Calculated properties

- trigonal ZrAs$_2$O$_6$F$_2$ (P$\bar{3}$m1), P = 8 GPa: r²SCAN0 computed energy band gap 6.84 eV
- orthorhombic Bi$_3$Sc$_4$Te (Cmmm): optB86b-vdW computed energy band gap 0.00 eV
- tetragonal NaCl$_2$ (I4/mmm): HSE06 computed energy band gap 4.17 eV
- monoclinic LaSAt (C2/m): HSE06+D3(BJ) computed energy band gap 3.02 eV